{"compound": "Au4Pd3Hf2", "space_group": "C2/m", "method": "HSE", "cell volume per atom [Å3/atom]": 17.0}
{"compound": "ZrSiS4", "space_group": "I41/amd", "system": "at 4 GPa", "method": "r²SCAN", "cell volume per atom [Å3/atom]": 20.4}
{"compound": "Ni4YLaSi4", "space_group": "Cmmm", "method": "PET-OMat-S (machine-learned potential)", "remark": "without LO-TO splitting", "highest-frequency Γ mode without LO–TO splitting [cm^-1]": 354}
{"compound": "AlB4N5", "space_group": "I-4", "system": "+3% uniaxial strain along [001]", "method": "r²SCAN", "conduction-band effective mass [m₀]": 0.41}